Simulation summary

ordered Mg₀.₅Zn₀.₅Cu in No. 225 by DFT-LDA -> density of states within about 0.2 eV of the Fermi level 0.255 states/eV per atom, mean Fermi velocity 12.43 10⁵ m/s, shear modulus (Hill average) 40.44 GPa, Young's modulus (Hill average) 108.7 GPa, elastic constant C11 132.7 GPa, elastic constant C12 108.5 GPa
MoIr₃ in No. 194, +0.75% biaxial strain in the (0001) plane by r2SCAN meta-GGA -> density of states within about 0.2 eV of the Fermi level 0.583 states/eV per atom, energy relative to the unstrained cell 3.415 meV/atom, mean in-plane stress, positive in tension 5.119 GPa
InSn₇ in No. 121 by r2SCAN meta-GGA -> density of states within about 0.2 eV of the Fermi level 0.420 states/eV per atom
Mg₂Nb₂Zr in No. 139, on the lattice of Mg2Hf2Zr by HSE06 hybrid DFT -> density of states within about 0.2 eV of the Fermi level 0.960 states/eV per atom
Si2Al in P4/mmm by SCAN -> density of states within about 0.2 eV of the Fermi level 0.339 states/eV per atom, mean Fermi velocity 10.75 10⁵ m/s
PbGe₃ in No. 122 by r2SCAN meta-GGA -> density of states within about 0.2 eV of the Fermi level 0.050 states/eV per atom
VW2S4 in C2/m by optB88-vdW -> density of states within about 0.2 eV of the Fermi level 0.503 states/eV per atom, spin polarisation near the Fermi level 4.69 %, largest spin moment on one atom 2.030 μB
WNbCu₃Al₃ in No. 99 by GGA-PBEsol -> density of states within about 0.2 eV of the Fermi level 0.623 states/eV per atom, shear modulus (Hill average) 68.59 GPa, Young's modulus (Hill average) 179.6 GPa, elastic constant C11 210.7 GPa, elastic constant C12 148.6 GPa, elastic constant C13 120.8 GPa